Calculated properties

Calculations on the point defect Mn_In in ordered In0.25Al0.75P in P-43m (an ordered alloy, with the pure elements as reservoirs) with r2SCAN with HSE06 band edges (remark: not checked against measurements) yield a formation energy with the Fermi level at midgap of 0.33 eV and a most stable charge state with the Fermi level at midgap of -1 e.
Calculations on the point defect Ir_C in silicon carbodiimide nitride in Aea2 (with the pure elements as reservoirs) with rev-vdW-DF2 with HSE06 band edges (remark: not converged with the cell's size; not checked against measurements) yield a formation energy with the Fermi level at midgap of 4.43 eV and a most stable charge state with the Fermi level at midgap of -1 e.
Calculations on the point defect Pd_Zr in ordered Hf0.5Zr0.5O2 in P-1 (an ordered alloy, with the pure elements as reservoirs) with HSE06 hybrid DFT (remark: a hybrid suits this metal reservoir poorly; not checked against measurements) yield a formation energy with the Fermi level at midgap of 10.40 eV, a most stable charge state with the Fermi level at midgap of -2 e, a defect formation energy ΔH_D,q (q = 0, E_F = E_V) of 11.13 eV, a defect formation energy ΔH_D,q (q = -1, E_F = E_V) of 13.43 eV, a defect formation energy ΔH_D,q (q = -2, E_F = E_V) of 15.85 eV and a defect formation energy ΔH_D,q (q = -3, E_F = E_V) of 20.18 eV.
With rev-vdW-DF2 with HSE06 band edges, we obtain for interstitial Pd in zinc-blende GaP in F-43m (with the pure elements as reservoirs) (remark: a lower state may be missing; not checked against measurements) a formation energy with the Fermi level at midgap of 1.39 eV and a most stable charge state with the Fermi level at midgap of 0.00 e.
Calculations on the point defect Co_i in 3R-indium monoselenide (with the pure elements as reservoirs) with rev-vdW-DF2 with HSE06 band edges (remark: a lower state may be missing; not checked against measurements) yield a formation energy with the Fermi level at midgap of 1.70 eV and a most stable charge state with the Fermi level at midgap of 0.00 e.
With r2SCAN with HSE06 band edges, we obtain for the point defect Li_i in ordered PbZr0.5Ti0.5O3 in R3m (with the pure elements as reservoirs) (remark: a lower state may be missing; not checked against measurements) a formation energy with the Fermi level at midgap of -1.37 eV and a most stable charge state with the Fermi level at midgap of 1 e.
Calculations on the point defect In_Al in rhombohedral LAO in R-3c (with the pure elements as reservoirs) with HSE06 hybrid DFT (remark: not checked against measurements) yield a formation energy with the Fermi level at midgap of 5.58 eV, a most stable charge state with the Fermi level at midgap of 0.00 e, a defect formation energy ΔH_D,q (q = +1, E_F = E_V) of 5.37 eV and a defect formation energy ΔH_D,q (q = 0, E_F = E_V) of 5.58 eV.
With r2SCAN+rVV10 with HSE06 band edges, we obtain for the point defect Ga_Ge in ordered GeSe0.75S0.25 in P-1 (an ordered alloy, on the 2i site with 1 S + 2 Se neighbours at a mean 2.53 Å, with the pure elements as reservoirs) (remark: not checked against measurements) a formation energy with the Fermi level at midgap of -0.22 eV and a most stable charge state with the Fermi level at midgap of -1 e.
With r2SCAN with HSE06 band edges, we obtain for the point defect Sc_Al in ordered In0.25Al0.75As in P-43m (an ordered alloy, with the pure elements as reservoirs) (remark: not checked against measurements) a formation energy with the Fermi level at midgap of -0.61 eV and a most stable charge state with the Fermi level at midgap of 0.00 e.
Calculations on the point defect Bi_Si in zircon-type ZrSiO4 (with the pure elements as reservoirs) with rev-vdW-DF2 with HSE06 band edges (remark: not converged with the cell's size; not checked against measurements) yield a formation energy with the Fermi level at midgap of 8.97 eV and a most stable charge state with the Fermi level at midgap of -1 e.
Calculations on Ni on Ge's site in cristobalite-like GeSe2 in I-42d (with the pure elements as reservoirs) with rev-vdW-DF2 with HSE06 band edges (remark: not checked against measurements) yield a formation energy with the Fermi level at midgap of 1.36 eV and a most stable charge state with the Fermi level at midgap of -1 e.
Calculations on Ta on Sb's site in BiSbTe3 in P2/m (an ordered alloy, with the pure elements as reservoirs) with HSE06 hybrid DFT (remark: an unsure finite-size correction; a hybrid suits this metal reservoir poorly; not checked against measurements) yield a formation energy with the Fermi level at midgap of -0.01 eV, a most stable charge state with the Fermi level at midgap of 2 e, a defect formation energy ΔH_D,q (q = +2, E_F = E_V) of -0.64 eV, a defect formation energy ΔH_D,q (q = +1, E_F = E_V) of -0.25 eV and a defect formation energy ΔH_D,q (q = 0, E_F = E_V) of 0.31 eV.
Calculations on the point defect Ca_Sc in ordered Sc0.125Al0.875N in Cm (an ordered alloy, with the pure elements as reservoirs) with HSE06 hybrid DFT (remark: a lower state may be missing; a hybrid suits this metal reservoir poorly; not checked against measurements) yield a formation energy with the Fermi level at midgap of 3.56 eV, a most stable charge state with the Fermi level at midgap of -1 e, a defect formation energy ΔH_D,q (q = +2, E_F = E_V) of 3.95 eV, a defect formation energy ΔH_D,q (q = +1, E_F = E_V) of 4.38 eV, a defect formation energy ΔH_D,q (q = 0, E_F = E_V) of 4.91 eV and a defect formation energy ΔH_D,q (q = -1, E_F = E_V) of 6.24 eV.
With r2SCAN with HSE06 band edges, we obtain for the point defect Ru_Sn in zinc orthostannate in P4122 (with the pure elements as reservoirs) (remark: not checked against measurements) a formation energy with the Fermi level at midgap of 1.98 eV and a most stable charge state with the Fermi level at midgap of 1 e.
With r2SCAN+rVV10 with HSE06 band edges, we obtain for the point defect Pd_Al in ordered AlSb0.5As0.5 in P-4m2 (an ordered alloy, with the pure elements as reservoirs) (remark: not checked against measurements) a formation energy with the Fermi level at midgap of 1.80 eV and a most stable charge state with the Fermi level at midgap of 0.00 e.
Calculations on the point defect Ar_i in stibnite antimony sulfide in Pnma (with the pure elements as reservoirs) with rev-vdW-DF2 with HSE06 band edges (remark: a lower state may be missing; not converged with the cell's size; not checked against measurements) yield a formation energy with the Fermi level at midgap of 1.81 eV and a most stable charge state with the Fermi level at midgap of 0.00 e.
With rev-vdW-DF2 with HSE06 band edges, we obtain for B on Ga's site in GaAl3P4 in P-43m (an ordered alloy, with the pure elements as reservoirs) (remark: not checked against measurements) a formation energy with the Fermi level at midgap of 1.19 eV and a most stable charge state with the Fermi level at midgap of 0.00 e.
Calculations on the point defect Si_O in β-gallium(III) oxide in C2/m (on the 4i site with 3 Ga neighbours at a mean 1.87 Å, with the pure elements as reservoirs) with rev-vdW-DF2 with HSE06 band edges (remark: a lower state may be missing; an unsure finite-size correction; not checked against measurements) yield a formation energy with the Fermi level at midgap of 2.44 eV and a most stable charge state with the Fermi level at midgap of 4 e.
With r2SCAN+rVV10 with HSE06 band edges, we obtain for the point defect Ag_Cd in zinc blende cadmium telluride (with the pure elements as reservoirs) (remark: not checked against measurements) a formation energy with the Fermi level at midgap of 1.24 eV and a most stable charge state with the Fermi level at midgap of -1 e.
Calculations on the point defect Fe_Zr in zirconium dioxide in P42/nmc (with the pure elements as reservoirs) with r2SCAN with HSE06 band edges (remark: not checked against measurements) yield a formation energy with the Fermi level at midgap of 6.94 eV and a most stable charge state with the Fermi level at midgap of -1 e.
With rev-vdW-DF2 with HSE06 band edges, we obtain for Sr on Cd's site in zinc-blende CdS in F-43m (with the pure elements as reservoirs) (remark: not checked against measurements) a formation energy with the Fermi level at midgap of -2.22 eV and a most stable charge state with the Fermi level at midgap of 0.00 e.
With r2SCAN with HSE06 band edges, we obtain for Nb on Al's site in YAG (Y3Al5O12) in Ia-3d (on the 16a site with 6 O neighbours at a mean 1.92 Å, with the pure elements as reservoirs) (remark: not checked against measurements) a formation energy with the Fermi level at midgap of 1.15 eV and a most stable charge state with the Fermi level at midgap of 2 e.
Calculations on the point defect Pd_i in cubic boron nitride (with the pure elements as reservoirs) with rev-vdW-DF2 with HSE06 band edges (remark: a lower state may be missing; not converged with the cell's size; not checked against measurements) yield a formation energy with the Fermi level at midgap of 18.26 eV and a most stable charge state with the Fermi level at midgap of 0.00 e.
With r2SCAN with HSE06 band edges, we obtain for the point defect Be_Hf in hafnium orthosilicate in I41/amd (with the pure elements as reservoirs) (remark: not checked against measurements) a formation energy with the Fermi level at midgap of 6.68 eV and a most stable charge state with the Fermi level at midgap of -2 e.
Calculations on the point defect Nb_Pb in orthorhombic PZO (on the 4h site with 8 O neighbours at a mean 2.73 Å, with the pure elements as reservoirs) with rev-vdW-DF2 with HSE06 band edges (remark: not checked against measurements) yield a formation energy with the Fermi level at midgap of -2.30 eV and a most stable charge state with the Fermi level at midgap of 3 e.
Calculations on the point defect Ni_i in ordered Ga0.5Al0.5Sb in P-4m2 (an ordered alloy, with the pure elements as reservoirs) with r2SCAN+rVV10 with HSE06 band edges (remark: a lower state may be missing; not checked against measurements) yield a formation energy with the Fermi level at midgap of 1.29 eV and a most stable charge state with the Fermi level at midgap of 0.00 e.
With HSE06 hybrid DFT, we obtain for the point defect Te_S in zinc blende ZnS (with the pure elements as reservoirs) (remark: not checked against measurements) a formation energy with the Fermi level at midgap of 1.37 eV, a most stable charge state with the Fermi level at midgap of 0.00 e, a defect formation energy ΔH_D,q (q = +1, E_F = E_V) of 1.31 eV and a defect formation energy ΔH_D,q (q = 0, E_F = E_V) of 1.37 eV.
Calculations on the point defect As_i in Bi3SbTe6 in R-3m (an ordered alloy, with the pure elements as reservoirs) with rev-vdW-DF2 with HSE06 band edges (remark: a lower state may be missing; not checked against measurements) yield a formation energy with the Fermi level at midgap of 1.56 eV and a most stable charge state with the Fermi level at midgap of 3 e.
Calculations on N on Se's site in MgZn3Se4 in P-43m (an ordered alloy, with the pure elements as reservoirs) with r2SCAN with HSE06 band edges (remark: not checked against measurements) yield a formation energy with the Fermi level at midgap of 2.50 eV and a most stable charge state with the Fermi level at midgap of -1 e.
Calculations on Cd on Ta's site in Aurivillius-phase SrBi2Ta2O9 in Cmc21 (with the pure elements as reservoirs) with r2SCAN with HSE06 band edges (remark: not checked against measurements) yield a formation energy with the Fermi level at midgap of 9.39 eV and a most stable charge state with the Fermi level at midgap of -3 e.
Calculations on the point defect Si_Ti in rhombohedral BTO (with the pure elements as reservoirs) with HSE06 hybrid DFT (remark: a hybrid suits this metal reservoir poorly; not checked against measurements) yield a formation energy with the Fermi level at midgap of 2.61 eV, a most stable charge state with the Fermi level at midgap of 0.00 e and a defect formation energy ΔH_D,q (q = 0, E_F = E_V) of 2.61 eV.
With r2SCAN+rVV10 with HSE06 band edges, we obtain for the point defect Au_i in ordered InAs0.25P0.75 in P-43m (an ordered alloy, with the pure elements as reservoirs) (remark: a lower state may be missing; not checked against measurements) a formation energy with the Fermi level at midgap of 1.62 eV and a most stable charge state with the Fermi level at midgap of 1 e.